crystal & symmetry & functional & result \\
\hline
VO(H2PO4)2 & P4/ncc & r2SCAN+U & average net Bader charge per V atom 2.21 e; average net Bader charge per H atom 0.66 e; average net Bader charge per P atom 3.90 e; average net Bader charge per O atom -1.41 e \\
SrYCr2O8 & F222 & r2SCAN+U & average net Bader charge per Sr atom 1.66 e; average net Bader charge per Y atom 2.33 e; average net Bader charge per Cr atom 2.16 e; average net Bader charge per O atom -1.04 e \\